Calculated properties

With LAK, we obtain for rhombohedral Mn3SnN (space group R-3m, rhombohedral) (+1% isotropic strain within the (0001) plane) a computed band-gap energy of 0.00 eV.